* MoS2, sheet, two layers, turned 180°, S over Mo: PBE+D3(BJ) lattice parameter a 3.150 Å, average nearest-neighbor distance 2.401 Å, vertical distance between the top and bottom atoms 9.196 Å, vertical separation of the two layer centers 6.060 Å
* monoclinic CoCuAl2 [P21, #4]: PBEsol V/N 12.3 Å³/atom
* orthorhombic TaTiRu2Rh2Co2 [Pmmm, #47], (2+2) SL: PBEsol average distance d_avg from Ti to the 12 nearest atoms 2.637 Å
* InGaSeTe, atomically thin sheet: HSE06@PBE calculated lowest direct bandgap 1.027 eV
* CoNiGeSi [Pmm2]: PBEsol mean density of states in a window of roughly ±0.4 eV centred on E_F 0.479 states/eV per atom
* monoclinic CoNiAgCuSn4 [Pm, #6], (2+2) SL: PBEsol average distance d_avg from Ni to the 8 nearest atoms 2.604 Å, average distance d_avg from Co to the 8 nearest atoms 2.584 Å
* InGaSSe, atomically thin sheet, bilayer, one layer rotated by 180°, Se directly above In: PBE+rVV10L (remark: doubtful) IP 6.20 eV
* tetragonal Sr2NbTiO6 [P4/mmm, #123]: PBEsol mean density of states in a window of roughly ±0.4 eV centred on E_F 0.191 states/eV per atom
* HfCoNi [P-4m2], 2 + 2 superlattice: PET-OMat-S (machine-learned potential) E_f -0.42 eV atom⁻¹
* trigonal LaBiTe2F2 [P3m1, #156], (2+2) SL: PET-MAD-S 1.6 (machine-learned potential) E_f -2.03 eV atom⁻¹
* orthorhombic Sc2TaNbO8 [Pmma, #51], (2+2) SL: PBE average distance d_avg from Nb to the 6 nearest atoms 2.009 Å
* SiGeN2O [Cm], 1 + 1 superlattice: RPBE CBM effective mass 0.46 m₀
* CsRbO2 [Pmmn], 3 + 3 superlattice: PBEsol hole effective mass (harmonic mean over directions) 2.319 m₀
* monoclinic Ir2Ni2GeSi3 [Pm, #6]: PBEsol calculated density 10.27 g/cm^3, average nearest-neighbor distance 2.344 Å, lattice parameter a 5.395 Å, b lattice parameter 3.332 Å, c lattice constant 5.926 Å, conventional-cell β 90.22 deg
* CoIr [P-3m1], 2 + 2 superlattice: WC magnetic moment per atom 0.80 Bohr magnetons per atom
* monoclinic Ga2AsP [P21/m, #11], (2+2) SL: PBE average distance d_avg from P to the 4 nearest atoms 2.378 Å, average distance d_avg from As to the 4 nearest atoms 2.478 Å